| formula | symmetry | system | method | remark | result |
|---|---|---|---|---|---|
| gas-phase dissociative ionization e⁻ + AlMe2(OPh) → AlMe2⁺ + OPh + 2 e⁻ | - | - | ωB97M-V//ωB97X-D3(BJ) | not checked against measurements | thermodynamic threshold energy at 0 K 10.43 eV |
| otherwise H-passivated Si(001)-2×1 surface with rebonded SB steps | - | reaction SiH3Cl(g) → SiH3* + Cl* (dissociative adsorption) at the two atoms of the upper terrace's last dimer (bare Si and bare Si), 4.73 nm² slab cell | transition-state theory on HSE06-D3(BJ)//r2SCAN+rVV10 | r2SCAN+rVV10 missed its lab check on barriers | log10 of the surface reaction rate constant in s⁻¹, starting from the adsorbed state, at 800 °C 11.0; log10 of the surface reaction rate constant in s⁻¹, starting from the adsorbed state, at 1000 °C 11.0 |
| clean NiSi(010) surface (indexed in Pnma with b as the shortest axis) | - | C atom (bonded to O and S, and to Si of the surface) of intact adsorbed COS, coverage = 0.89/nm2 | PBEsol ΔSCF on r2SCAN+rVV10 geometries | not checked against measurements; the thin slab distorts; the surface is metastable, as it has a lower form | XPS chemical shift of C 1s vs. C bonded to O and S in the free COS molecule, corrected by adding the adsorbate-free surface's work function -5.46 eV |
| Cr in place of Al at the 180° domain wall on (21-30) in wurtzite AlN | - | an IDB* with a kink every 2½ cells, whose step moves those kinks, charge 0, one defect per 82 Å² of wall | r2SCAN+rVV10 | - | distance from Cr to its nearest bonded neighbor at the lowest-energy domain-wall site 1.95 angstrom; Cr Bader charge at the energetically favoured wall site 1.58 e; magnetic moment of Cr (at its best place at the wall) 2.62 μB; d_min(Cr) in the preferred domain 1.95 angstrom; Bader atomic charge of Cr in the domain where it is most stable 1.59 e; magnetic moment of Cr (in its preferred domain) 2.60 μB |
| monoclinic HfO2 | P21/c | P on O's site, charge +2, spin 1/2, on the O site with 3 Hf at a mean 2.08 Å, about C1 symmetry, nucleus: O with 3 Hf at 2.07 to 2.17 Å and 1 P at 2.36 Å, 2.36 Å from the atom with the most spin | PBEsol on HSE06 geometries | this charge is never the stable one | isotropic ¹⁷O hyperfine constant A_iso -16.6 MHz; anisotropic ¹⁷O hyperfine coupling constant b (A∥ = a + 2b) -8.69 MHz; electric quadrupole interaction constant eQV_zz/h of O-17 1.54 MHz; spin-up minus spin-down electron count in the atom's Voronoi cell 0.058 electrons |
| a-Al2O3 with a surface OH coverage of 7.2 per nm² | - | reaction [C6H6N]* + Mo(C6H6)2 → [C6H6N]Mo(C6H6)* + C6H6 at a full inhibitor layer of aniline (bound by aniline + OH* → C6H6N* + H2O; 4.5 per nm²), less one molecule per cell,, 1.11 nm² surface unit cell, gas-phase pressure of 10 Pa | transition-state theory on HSE06-D3(BJ)//r2SCAN+rVV10 | not checked against measurements; from a constrained structure, not a true saddle; one patch of a glass that a learned potential made; the slab has a lower form; the true top may be higher; with estimated vibrations | activation energy of the reaction from the adsorbed state, from the local Arrhenius slope at 250 °C 2.68 eV; log10[k(250 °C)/s⁻¹] for the adsorbed precursor state reacting -12.3 |
| BAs | #216 | shear displacement of 1/2[1-10] across the (110) slip plane | PBEsol on r2SCAN geometries | not checked against measurements | unstable stacking energy, atoms relaxed only perpendicular to the fault plane 4070 mJ/m² |
| the aqueous cleavage of the Si-F bond of Si(OH)2F-F by water (helped by HF) | - | 3 further explicit waters, etchant at 1 mol/L, associative path | LC-ωPBE-D3(BJ)/SMD//B3LYP-D4 | this method missed its lab check; the change with temperature is unreliable | log10 of the pseudo-first-order Eyring rate constant per bond in s⁻¹ at 80 °C and 1 mol/L etchant 3.0 |
| non-crystalline SiO2 | - | reaction Si-O + H2S → Si-SH + H-O of one molecule with one Si-O bond, a single typical 1.61 Å bond between the attacked Si (bound to 4 O) and the leaving O (bound to 2 Si, bond angle 158°) | r2SCAN on r2SCAN+rVV10 geometries | the same calculation in r2SCAN+rVV10 missed its lab check on reaction energies; a learned potential made the glass | ΔEr with respect to the isolated gas molecule and the empty glass host (exothermic if < 0) 1.82 eV |
| gas-phase dissociative ionization e⁻ + PH2(tBu) → PH2⁺ + tBu + 2 e⁻ | - | - | ωB97M-V//ωB97X-D3(BJ) | not checked against measurements | thermodynamic threshold energy at 0 K 12.47 eV |
| gas-phase electron-impact dissociative ionization e + RuCl(OH) → Ru(OH)⁺ + Cl + 2e | - | - | ωB97M-V//ωB97X-D3(BJ) | not checked against measurements | thermodynamic threshold energy at 0 K 11.80 eV |
| clean W(110) surface versus an a-InGaZnO4 surface with 6.9 OH groups per nm² | - | initial uptake of tetrakis(dimethylamido)hafnium after the inhibitor (dimethylamino)trimethylsilane (100 Pa; a layer with a one-molecule gap in each cell wherever it stays), partial pressure of the precursor: 10 Pa | transition-state theory on rev-vdW-DF2//r2SCAN+rVV10 (no better than guessing on published processes) | this method missed its lab check on sticking probabilities; first steps on ideal surfaces, not a film's selectivity; one patch of a glass that a learned potential made; the slab has a lower form; this approach missed its lab check on selectivity; uptake on InGaZnO4 may be too low; uptake on W(110) may be too high | log10 of the relative uptake rate on W(110) versus InGaZnO4 at 150 °C 18.2; log10 of the relative uptake rate on W(110) versus InGaZnO4 at 250 °C 16.7; log10 of the relative uptake rate on W(110) versus InGaZnO4 at 350 °C 15.7 |
| low-density a-InGaZnO4 model with ρ = 5.53 g·cm⁻³ | - | Zn atom (neighbours O at 1.88, 1.91 and 2.00 Å; nearest metal Zn at 3.10 Å; 2.26 Å from the defect) at an O vacancy (charge +2; the missing O was bonded to 1 Ga and 2 Zn; nearest metals Zn at 2.3 Å, Ga at 2.3 Å, Ga at 3.0 Å, Zn at 3.2 Å and Ga at 3.8 Å) | LAK on r2SCAN geometries | such values missed their lab check; a learned potential made the glass; includes a lasting rearrangement of the glass | ⁶⁷Zn C_Q 44.8 MHz; EFG tensor asymmetry 0.76 |
| gas-phase reaction SiH3(NiPr2) + NH3 → SiH3(NH2) + HNiPr2 | - | - | r2SCAN-D4//PBE0-D3(BJ) | not checked against measurements | ΔrH(298 K) -8.0 kJ mol⁻¹ |
| gas-phase dissociative electron attachment e⁻ + GaCl3(NCMe) → GaCl2(NCMe)⁻ (as loosely held pieces) + Cl | - | NCMe: acetonitrile | r2SCAN-D4//ωB97X-D3(BJ) | not checked against measurements | thermodynamic threshold energy at 0 K 1.52 eV |
| silver impurity at the Σ5 (310)[001] symmetric tilt boundary in fcc rhodium | - | solute in place of Rh, solute density per area 1.09 nm⁻² | DFT (r2SCAN) | - | shortest silver-rhodium distance 2.75 angstrom; net atomic charge of the Ag solute from Bader analysis 0.13 e; change in grain boundary normal expansion with respect to the clean boundary 0.02 angstrom |
| O3≡Si• dangling bond near the SiO2/Si0.75Ge0.25(001) interface, with the Si0.75Ge0.25 pseudomorphically strained to Si | - | 3.6 Å into the amorphous SiO2 from interface 2, total charge 0, reaction: Si• + H2 → Si-H + H | DFT (r2SCAN) | one path at one site in one model; the products have a lower arrangement; the same calculation in HSE06 missed its lab check | formation energy of the final state from the neutral dangling bond and gas-phase H2 0.37 eV |
| La-Mo co-doped m-HfO2 (P21/c), 6.25 cat% La and 3.12 cat% Mo | - | zero stress, one Hf29La2MoO64 special quasirandom structure (SQS) | hybrid DFT (HSE06) | - | εr^S (static, mean) 19.7; minimum principal static dielectric constant (clamped, constant strain) 15.8; median principal value of the static relative permittivity tensor, constant strain 20.1; largest principal low-frequency dielectric constant, clamped (fixed strain) 23.2 |
| the aqueous conversion of [Pt(C2H7NO)(H2O)2]²⁺ (square planar, singlet, ligand bound by 1 alcohol OH and 1 amine N, protonated at coordinated alcohol O) to [Pt(C2H7NO)(H2O)3]²⁺ (square planar, singlet, ligand bound by 1 amine N, protonated at alcohol O) | - | balanced by liquid water; ligand, in any protonation state: ethanolamine | PBE0-D3(BJ)/SMD//B3LYP-D4 with no outer waters | not checked against measurements | change in standard Gibbs free energy at 25 °C 5.2 kJ mol⁻¹ |
| a-InGaZnO (In:Ga:Zn = 10:1:1) | - | O atom (neighbours Ga at 1.85 Å (which has 4 O), In at 2.09 Å (4 O), In at 2.11 Å (3 O); 3.23 Å from the defect) at an O vacancy holding one H (charge -1; as H on metal; the missing O was bonded to 3 In; nearest metals In at 2.1 Å, In at 2.1 Å, In at 3.1 Å, In at 3.6 Å and Ga at 3.7 Å) | HSE06 on r2SCAN geometries | such values missed their lab check; a learned potential made the glass; it may ionize in a larger cell; metals trap two of the electrons, and in HSE06 such forms are almost never as stable as charge +1; includes a lasting rearrangement of the glass | ¹⁷O quadrupolar coupling constant C_Q 6.49 MHz; EFG tensor asymmetry 0.59 |
| amorphous In-Ga-O with In:Ga = 1:1 | - | O atom (bonded to 1 In and 2 Ga at 1.85 to 2.05 Å), defect-free, melt-quenched sample 1 | LAK on r2SCAN geometries | such values missed their lab check; a learned potential made the glass | ¹⁷O quadrupolar coupling constant C_Q 5.41 MHz |
| a-InGaZnO (In:Ga:Zn = 4:1:1) | - | O atom (bonded to 3 In; 4.00 Å from the defect) at interstitial H (charge -1; as H on metal; nearest metals In at 1.8 Å, In at 1.9 Å, Zn at 3.1 Å, In at 3.3 Å and Ga at 3.3 Å) | HSE06 on r2SCAN geometries | such values missed their lab check; a learned potential made the glass; usually not the lowest form at this charge | ¹⁷O quadrupolar coupling constant C_Q 4.05 MHz |
| breakdown of CH3CC already adsorbed on iridium (111) into CH3C* and adsorbed C | - | - | harmonic transition-state theory on optB88-vdW//rev-vdW-DF2 | the same calculation in rev-vdW-DF2 missed its lab check on barriers; the saddle has no imaginary mode on a rigid slab; the barrier may be too low, as DFT didn't follow the whole path | 200 °C forward rate constant, log10(k/s⁻¹) 5.0; 300 °C forward rate constant, log10(k/s⁻¹) 6.4; 400 °C forward rate constant, log10(k/s⁻¹) 7.3; lg(k_rev/s⁻¹) at 300 °C, site-normalised, unit coverages 0.4 |
| fluorine incorporated in place of oxygen in an amorphous In-Zn-O network (In-to-Zn ratio of 1 to 3) | - | O site with bond lengths of 1.99, 2.02 Å (O–Zn) and 2.13, 2.30 Å (O–In) before defect formation, εF at the CBM, μ = ½E(F2) and ½E(O2) | hybrid DFT (HSE06) | a learned potential made the glass; not checked against measurements; one site in one model | E_form, charge state +1 -0.65 eV; E_form, charge state -1 0.84 eV |
| polar Pca2₁ HfO2 with cation-site fractions of 12.5% Sc and 12.5% Nb | - | at zero stress, one Hf24Sc4Nb4O64 SQS realization, spatially uniform switching, roles of polar and spacer layers exchanged | DFT (r2SCAN) | the same calculation in r2SCAN+rVV10 missed its lab check; real films switch at far lower fields | homogeneous-switching coercive field from the path's steepest slope, forward 17.2 MV/cm; intrinsic Ec from the steepest slope of the path (backward) 21.4 MV/cm |
| RuAl | #221 | S_i, lowest-energy site, S coordinated by 2 Al and 4 Ru | DFT (r2SCAN) | - | q_Bader(S) -1.24 e; S Bader volume 14.0 Å3 |
| otherwise H-covered Si(001)-2×1 | - | reaction SiH2CH3* + H* → SiH2* + CH4(g) (elimination from an adsorbed fragment; the group's CH3 leaves with the other site's H) at the two atoms of one dimer (Ge-SiH2CH3 and Ge-H), 2.36 nm² cell | ωB97M-V//r2SCAN+rVV10 | not checked against measurements | activation barrier 2.79 eV |
| adsorbate-free Ru (0001) facet | - | O atom (bonded to H and C, and to Ru of the surface) of intact adsorbed EtOH, coverage = 0.99/nm2 | PBEsol ΔSCF on r2SCAN+rVV10 geometries | not checked against measurements | core-level O 1s binding-energy shift (relative to O bonded to H and C in gaseous EtOH, after adding the adsorbate-free surface's work function) -0.80 eV |
| bare Co(0001) | - | C atom (in C2H5; bonded to 2 H and C, and to 3 Co of the surface) of reacted EtI (split into C2H5 (on Co) and I (on Co)), coverage 1.19 per nm² | r2SCAN on r2SCAN+rVV10 geometries | other products may be lower | initial-state Bader charge of C (no core hole) -0.40 e; final-state partial charge on C from Bader analysis, including the charge of the core hole -1.18 e; adsorbate's uptake of Bader electrons in response to core ionisation (overstates the charge transfer) 0.69 |
| Re | #194 | Si diffusing by the vacancy mechanism, substituting for Re, as a complex with a vacant Re site | PBEsol on r2SCAN geometries | not checked against measurements | migration energy for three-dimensional diffusion 1.58 eV; E_saddle,max (solute hops) − E_min (solute–vacancy pair) 0.96 eV; solute–vacancy binding energy (positive = attractive) 0.33 eV |
| hydrogen ingress at the Al/Sc-terminated (111) face of Al3Sc | - | H coverage 1.1 atoms/nm², from the most stable surface site to the most stable subsurface site up to 2.15 Å deep, tunneling neglected | BEEF-vdW + harmonic transition-state theory on rescaled rev-vdW-DF2 geometries and vibrations | not checked against measurements | base-10 logarithm of the rate constant in s⁻¹ at 200 °C 5.5; base-10 logarithm of the rate constant in s⁻¹ at 300 °C 6.9; base-10 logarithm of the rate constant in s⁻¹ at 400 °C 7.9 |
| gaseous ZnEtF | - | name: ethylfluorozinc | B2GP-PLYP-D3(BJ)//ωB97X-D3(BJ) | - | VIE 10.54 eV |